Sr2AsPF2 [Pm] | RPA@r2SCAN | energy of mixing ΔE_mix (reference states: SrAsF and SrPF, both in space group Cmcm) 5.519 meV atom⁻¹